Simulation summary

## rhombohedral LaAlO3 in R-3c, Si on Al's site next to interstitial H
PBE0 results
remark: Si_Al–H_i(+2) is lower with its parts further apart
transition level above valence band (+2/0): 4.45 eV

## half-Heusler NbRuSb, N at the Sb position (N_Sb)
DFT-HSE06 results
remark: further charges may be stable
transition level above valence band (+2/+1): 0.08 eV
transition level below conduction band (+2/+1): 0.94 eV
transition level above valence band (+1/0): 0.09 eV
transition level below conduction band (+1/0): 0.93 eV
transition level above valence band (0/-1): 0.56 eV
transition level below conduction band (0/-1): 0.46 eV

## chalcopyrite CuBSe2 in I-42d, Be on B's site
DFT-HSE06 results
transition level above valence band (0/-1): 0.07 eV
transition level below conduction band (0/-1): 2.33 eV

## orthorhombic Ba5Sb4 in Cmce, no. 64, Sn at the Sb position (Sn_Sb), site (0, 0.11, 0.61), multiplicity 8, Wyckoff letter f
DD-RSH-CAM results
remark: further charges may be stable
transition level above valence band (0/-1): 0.13 eV
transition level below conduction band (0/-1): 0.66 eV

## monoclinic Cu2Al2TeS3 in C2, no. 5, S vacancy (V_S), Wyckoff site 4c, atomic coordinates 0.25, 0.28, 0.74
DD-RSH-CAM results
transition level above valence band (+2/0): 0.98 eV
transition level below conduction band (+2/0): 1.94 eV

## orthorhombic Cu2CdGeSe4 in Pmn2_1, no. 31, F at the Se position (F_Se), Wyckoff position 4b at (0.23, 0.85, 0.86)
DFT-HSE06 results
remark: further charges may be stable
transition level above valence band (+1/-1): 0.87 eV
transition level below conduction band (+1/-1): 0.07 eV

## glassy O0.5714In0.1429Ga0.1429Zn0.1429, Cu at the Ga position (Cu_Ga), mean of the individual site values
DFT-HSE06 results
remark: this method failed its lab check; a learned potential made the glass; often metastable
transition level above valence band (-1/-2): 3.37 eV
transition level below conduction band (-1/-2): -0.68 eV

## orthorhombic Ba2CaPd3O6 in Fmmm, no. 69, O vacancy (V_O), Wyckoff site 32p, x = 0.19, y = 0.12, z = 0.4
DFT-HSE06 results
transition level above valence band (-1/-2): 2.35 eV
transition level below conduction band (-1/-2): 0.71 eV

## monoclinic Ba2Si3O8 in P2_1/c, no. 14, O vacancy (V_O), Wyckoff position 4e at (0.23, 0.23, 0.48)
DFT-HSE06 results
remark: further charges may be stable
transition level above valence band (+2/0): 3.16 eV
transition level below conduction band (+2/0): 3.14 eV

## ScAl3N4 in Cm, interstitial Al
DFT-HSE06 results
transition level above valence band (0/-1): 4.83 eV
transition level below conduction band (0/-1): 0.20 eV

## monoclinic Al4TiO8 in C2/m, no. 12, Nb at the Ti position (Nb_Ti)
r²SCAN with HSE06 band edges results
remark: further charges may be stable
transition level above valence band (+1/0): 3.36 eV
transition level below conduction band (+1/0): 0.81 eV

## orthorhombic WMoSe4 in Cmm2, no. 35, Mo interstitial (Mo_i)
r²SCAN+rVV10 with HSE06 band edges results
remark: further charges may be stable
transition level above valence band (+2/+1): 0.44 eV
transition level below conduction band (+2/+1): 1.05 eV

## Cu2Al2Te3Se in C2, Cr on Cu's site
DD-RSH-CAM results
transition level above valence band (+1/0): 0.84 eV
transition level below conduction band (+1/0): 1.64 eV

## rhombohedral B6P in R-3m, no. 166, N at the P position (N_P)
DFT-HSE06 results
transition level above valence band (0/-1): 2.19 eV
transition level below conduction band (0/-1): 1.03 eV
transition level above valence band (-1/-2): 3.08 eV
transition level below conduction band (-1/-2): 0.13 eV

## Ba2DySbO6 in Fm-3m, W on Sb's site
r²SCAN with HSE06 band edges results
remark: further charges may be stable; 4f levels left out
transition level above valence band (+1/0): 4.10 eV
transition level below conduction band (+1/0): 1.54 eV
transition level below conduction band (0/-1): 1.03 eV

## BaYCuTe3 in Cmcm, Zr on Y's site
DFT-HSE06 results
remark: further charges may be stable
transition level above valence band (+1/0): 0.79 eV
transition level below conduction band (+1/0): 0.37 eV

## cubic Ba2GaNbO6 in Fm-3m, no. 225, W at the Nb position (W_Nb)
DFT-HSE06 results
transition level above valence band (+1/0): 3.67 eV
transition level below conduction band (+1/0): 1.14 eV
transition level above valence band (0/-1): 4.16 eV
transition level below conduction band (0/-1): 0.65 eV

## rhombohedral CdIn4As4S in R3m, no. 160, As vacancy (V_As), Wyckoff position 3a (0, 0, 0.95)
DD-RSH-CAM results
transition level above valence band (+1/0): 0.56 eV
transition level below conduction band (+1/0): 0.00 eV

## Sc2WO6 in P42/mnm, N on O's site, site 8j at 0.31 0.31 0.35
DFT-HSE06 results
transition level above valence band (0/-1): 1.21 eV
transition level below conduction band (0/-1): 2.72 eV

## double perovskite Ba2CaTeO6, Ca vacancy (V_Ca)
DFT-HSE06 results
transition level above valence band (+2/+1): 0.59 eV

## zinc-blende AlP in F-43m, no. 216, antisite Al on the P sublattice (Al_P)
r²SCAN with HSE06 band edges results
transition level above valence band (+1/0): 0.98 eV
transition level below conduction band (+1/0): 1.31 eV
transition level above valence band (0/-1): 1.73 eV
transition level below conduction band (0/-1): 0.56 eV

## BaZn2(PO4)2 in P21/c, O vacancy, site 4e at 0.44 0.65 0.62
DFT-HSE06 results
remark: further charges may be stable
transition level above valence band (+2/0): 2.46 eV
transition level below conduction band (+2/0): 3.66 eV

## CuNb3O8 in P21/c, F on O's site, site 4e at 0.15 0.07 0.45
DFT-HSE06 results
remark: further charges may be stable
transition level above valence band (+1/0): 1.29 eV
transition level below conduction band (+1/0): 0.48 eV

## tetragonal InAlSb2 in P-4m2, no. 115, Sb vacancy (V_Sb)
DD-RSH-CAM results
remark: further charges may be stable
transition level above valence band (+1/-1): 0.67 eV
transition level below conduction band (+1/-1): 0.68 eV
transition level above valence band (-1/-3): 1.15 eV
transition level below conduction band (-1/-3): 0.19 eV